GaAlPd5Cd (I4mm) was studied in PET-OMat-S (machine-learned potential), where its formation energy equals -0.61 eV per atom. MgAu4Ca5 (P4/mmm) (+2.4% [001] uniaxial strain) was studied in DFT-PBEsol, where its mean atomic volume equals 24.4 Å³ per atom. Within rVV10, SiH3F (P21/c) is found to have a mean atomic volume of 12.5 Å³ per atom. Within PET-OMat-S (machine-learned potential), Fe2LaC2 (I4/mmm) is found to have a G_VRH of 66.76 GPa, a Hill-averaged Young's modulus of 173.3 GPa, an elastic tensor component C11 of 253.4 GPa, an elastic tensor component C12 of 77.06 GPa, an elastic tensor component C13 of 113.7 GPa and an elastic tensor component C33 of 178.9 GPa. Within MS0, Mo5V (C2/m) is found to have a density of electronic states g(E) within roughly 0.2 eV on either side of the Fermi level of 0.526 states/eV per atom. BeCd3SeTe3 (P3m1) was studied in evGW0@r²SCAN, where its calculated smallest valence-to-conduction band gap at the same k-point equals 1.722 eV. La3CeCu2O8 (Amm2) was studied in SevenNet-0 (machine-learned potential), where its mean atomic volume equals 14.2 Å³ per atom. Within DFT-HSE06, MgAsF5 (Immm) is found to have a formation energy of -2.59 eV per atom. Pb3O4 (Pbam) (at p = 3 GPa) was studied in DFT-r2SCAN, where its m_h* (harmonic average over directions) equals 0.406 m_e. Within MACE-MPA-0 (machine-learned potential), NiRu2Mo (P4/mmm) is found to have an incompressibility of 288 GPa. Within DFT-r2SCAN, FeZr2Si2 (C2/m) (uniaxially strained by -1.5% along [001], zero transverse strain) is found to have an average nearest-neighbor distance ⟨d_NN⟩ of 2.448 Å, a minimum distance from Si to its nearest neighbors of 2.239 Å and a distance from Si to its farthest first-shell neighbor of 2.882 Å. Within SG4, BeCd2Mg3Se6 (P3m1) is found to have an effective mass of electrons of 0.15 m_e.